First-principles data

Within PBEsol on r2SCAN+rVV10 geometries, a (111)-cut slab of cubic ZrO₂ (P-43m) with 5 cationic layers and vacuum on both sides (at +3% biaxial strain, bare, held to its symmetry) (remark: not checked against measurements) is found to have an energy of the equally strained parent crystal relative to the unstrained bulk monoclinic (P21/c) phase of 155.5 meV per cation.
Within LDA on r2SCAN+rVV10 geometries, a free-standing (111) slab of polar orthorhombic (Pca21) HfO₂ with 5 cation layers (polar axis c, at -3% biaxial strain, bare, faces named by its polarization as cut) (remark: not checked against measurements) is found to have an energy of the equally strained parent crystal relative to the unstrained bulk monoclinic (P21/c) phase of 91.7 meV per cation.